compound, case, theory, remark, adsorption energy penalty vs. the clean surface (positive = weaker binding) [eV]
HI on the TMM-covered Ru(0001) surface (2.9 TMM nm⁻²), "1.02 nm² cell, tmm: trimethylenemethane", rev-vdW-DF2, this method missed its lab check on clean surfaces; an adsorbed state may be short-lived; it binds differently on the clean surface, 0.57
H2 adsorbed on the Si-terminated Mo3Si(110) surface precovered with 14.8 Si atoms/nm², supercell area of 1.35 nm², optB88-vdW//rev-vdW-DF2, the same calculation in rev-vdW-DF2 missed its lab check on clean surfaces; the layer has a lower arrangement that the search missed; it binds differently on the clean surface, 0.23
MoBr4 adsorbed on Mo(110) precovered with 10.7 H per nm², 1.12 nm² cell, optB88-vdW//rev-vdW-DF2, the same calculation in rev-vdW-DF2 missed its lab check on clean surfaces; it may split as it lands; an adsorbed state may be short-lived, 1.39
Rh(EtCp)(chd) adsorbed on Rh(211) precovered with 11.2 H per nm², "1.78 nm² cell, chd: 1,3-cyclohexadiene", optB88-vdW//rev-vdW-DF2, "the same calculation in rev-vdW-DF2 missed its lab check on clean surfaces; an adsorbate's ring lies on the surface, and has nearly left its metal; it binds differently on the clean surface", 0.86
TaBr5 adsorbed on Si-terminated TaSi2(10-12) precovered with 7.9 Cl per nm², supercell area of 1.53 nm², optB88-vdW//rev-vdW-DF2, the same calculation in rev-vdW-DF2 missed its lab check on clean surfaces; the surface itself rearranges; the layer rearranges into a lower form than its reference; an adsorbed state may be short-lived; may include a further rebuilding of the surface; the clean surface was searched harder than the layer; it binds differently on the clean surface, 1.34
"SiHI2 on the Si-terminated RhSi(011) surface (MnP type, axes b < a < c) with a precoverage of 8.2 I per nm²", supercell area of 1.58 nm², optB88-vdW//rev-vdW-DF2, "the same calculation in rev-vdW-DF2 missed its lab check on clean surfaces; the layer rearranges into a higher form than its reference, and a lower one may exist; an adsorbed state may be short-lived", 2.71
chd adsorbed on Ir(111) precovered with 1.9 (Cp) per nm², "1.61 nm² cell, chd: 1,3-cyclohexadiene", optB88-vdW//rev-vdW-DF2, the same calculation in rev-vdW-DF2 missed its lab check on clean surfaces; the layer has a lower arrangement that the search missed; the clean surface's cell may differ in width, 0.32
SiH3SiHSiH3 on nickel-terminated δ-Ni2Si(100) (axes b < a < c) with a pre-existing chlorine coverage of 5.7 atoms per nm², supercell area of 1.05 nm², rev-vdW-DF2, this method missed its lab check on clean surfaces; a bond is so stretched that an adsorbate may be little more than its pieces; an adsorbed state may be short-lived, 2.30
SiH3N(CH3)2 on Ni/Si-terminated NiSi(111) with 6.9 preadsorbed Cl atoms/nm², supercell area of 1.16 nm², RPBE//rev-vdW-DF2, the same calculation in rev-vdW-DF2 missed its lab check on clean surfaces; an adsorbed state may be short-lived; it may split as it lands, 0.43
SiH4 adsorbed on Si-terminated IrSi(011) (axes b < a < c) precovered with 4.4 PF3 per nm², 1.57 nm² cell, r²SCAN+rVV10//rev-vdW-DF2, the same calculation in rev-vdW-DF2 missed its lab check on clean surfaces; an adsorbed state may be short-lived, 0.02
SiH3N(CH3)2 on Co/Si-terminated CoSi(100) with 4.3 preadsorbed PF3 per nm², supercell area of 1.17 nm², r²SCAN+rVV10//rev-vdW-DF2, the same calculation in rev-vdW-DF2 missed its lab check on clean surfaces; an adsorbed state may be short-lived; it may split as it lands; the slab's lower magnetic state isn't used, 0.94
"Si2H6/(CH3)3CN-covered tetragonal MoSi2(112) (Si-terminated, 2.4 (CH3)3CN/nm²)", supercell area of 1.65 nm², RPBE//rev-vdW-DF2, the same calculation in rev-vdW-DF2 missed its lab check on clean surfaces; the clean surface's cell may differ in width, 0.02
AlH(CH3) on Al/Rh-terminated RhAl(110) with 7.9 preadsorbed CH3 per nm², supercell area of 1.01 nm², rev-vdW-DF2, "this method missed its lab check on clean surfaces; the surface itself rearranges; the layer rearranges into a higher form than its reference, and a lower one may exist; a bond is so stretched that an adsorbate may be little more than its pieces", 1.37
adsorbed SiH3SiH2SiH2 on the silicon-terminated (111) surface of CoSi2 already bearing 3.6 CO per square nanometer, supercell area of 1.12 nm², RPBE//rev-vdW-DF2, the same calculation in rev-vdW-DF2 missed its lab check on clean surfaces; a pose with a barely broken bond is lower; an adsorbed state may be short-lived, 0.46
Sc(N(CH3)2)3 adsorbed on Al/Sc-terminated Al3Sc(111) precovered with 3.4 CH3CH(CH2)CH3 per nm², supercell area of 2.03 nm², optB88-vdW//rev-vdW-DF2, the same calculation in rev-vdW-DF2 missed its lab check on clean surfaces; it binds differently on the clean surface, 1.85
SiH2I adsorbed on Si-terminated NbSi2(10-12) precovered with 6.5 Br per nm², supercell area of 1.53 nm², r²SCAN+rVV10//rev-vdW-DF2, "the same calculation in rev-vdW-DF2 missed its lab check on clean surfaces; the surface itself rearranges; the layer rearranges into a higher form than its reference, and a lower one may exist; a bond is so stretched that an adsorbate may be little more than its pieces; the clean surface was searched harder than the layer", 1.51